First-principles data

1. YCsSe2 [#166], As substitutional on Se: r2SCAN+rVV10 defect Huang-Rhys factor S 23.1, RT width of the acceptor PL band 0.37 eV
2. ordered CdSn0.5Ge0.5P2 [#82]: HSE06 theoretical smallest valence-to-conduction band separation at the same k-point 1.41 eV, theoretical E_g^SOC 1.40 eV, D_calc 4.68 g/cm3, signed distance to the hull of all other phases (positive above) 4 meV atom⁻¹
3. Ta4Ba3Ra2O15 (0001) [#164]: r2SCAN surface energy per unit area 0.6 J m⁻²
4. IrNiSi (110) [#216], non-spin-polarized: r2SCAN electron work function 5.0 eV
5. TiSc5N6 [#12], interstitial F atom: r2SCAN binding energy for single-F insertion 0.55 eV, effective volume of one added fluorine atom 13.2 Å^3, net cell magnetic moment change ΔM for one added F atom 0.00 Bohr magnetons
6. VSn15Te16 [#229]: r2SCAN+rVV10 (remark: the magnetic order is undecided) maximum local moment m_max 2.72 Bohr magnetons, volume magnetization μ_0M 0.04 T, Fermi-level spin polarization magnitude 47 %, ferromagnetic stabilization energy relative to the lowest competing magnetic order -1 meV per magnetic atom
7. In5Pt3Y2 [#36]: r2SCAN mean atomic volume 22 Å³/atom
8. In2SrO4 [#62]: r2SCAN total magnetic moment per atom 0.0 μB/atom
9. foordite Nb2SnO6 (100), against: water: HSE06, as a correction to r2SCAN+rVV10 ionization potential from the HSE06 hybrid functional 5.47 eV, depth of the HSE06 conduction band minimum below the vacuum level 3.02 eV
10. CuCdVO4 [Cmcm]: r2SCAN+U+rVV10 G 36 GPa, modulus of elasticity 100 GPa
11. Al13Ag2 [#2]: r2SCAN total magnetic moment per atom 0.0 μB/atom
12. RhPrSi2 (150) [#63]: r2SCAN electron work function 3.9 eV
13. ordered In1.5Ga0.5O3 [#148], non-spin-polarized: r2SCAN formation energy from the elements -1.9 eV/atom
14. Zn4Cu5Te3O18 [#15]: r2SCAN D_calc 6.17 g/cm3, signed distance to the hull of all other phases (positive above) 31 meV atom⁻¹, E_coh 3.89 eV/atom
15. La2ZnFeO6 [C2/m], (111) surface: r2SCAN surface energy per unit area 0.8 J m⁻²
16. Ga2NiZr6 [#189]: r2SCAN+rVV10 formation energy from the elements -0.4 eV/atom
17. CdHfO3 [Pnma]: r2SCAN total magnetic moment per atom 0.0 μB/atom
18. InCo2Y2 [#127]: r2SCAN formation energy from the elements -0.2 eV/atom
19. GaInZnO4 [#160], Fe substitutional on Ga: the study of a defect (r2SCAN, against HSE06's band edges) ΔE_f of the defect at midgap under optimal growth conditions for its formation 0.09 eV
20. Y7AlNb8O32 [P1]: r2SCANh mean atomic volume 12 Å³/atom
21. L21 AlNbCo2 (111): r2SCAN electron work function 4.5 eV
22. chalcopyrite ZnGeSb2: r2SCAN total magnetic moment per atom 0.0 μB/atom
23. monoclinic YO2H: r2SCAN+rVV10 mean atomic volume 11 Å³/atom
24. Zr7O11N2 [#1]: evGW0 from r2SCAN minimum direct band gap (evGW0) 5.02 eV